Calculated properties

compound	case	method	remark	Et − Ev (+1/0), InP [eV]
interstitial H close to the interface of Al₂O₃ on the In-terminated (001) surface of InP	0.7 Å into the amorphous Al2O3 from interface 2, the lower cation-terminated (001) face of InP against Al2O3, bonded to 1 O at charge +1, bonded to 1 In at charge -1	HISS	one site in one model; one charge is only metastable; includes a wider rearrangement of the stack; the H stays a proton, with its electrons on the stack's own atoms; its depth differs with its charge; the same calculation in HSE06 missed its lab check	2.91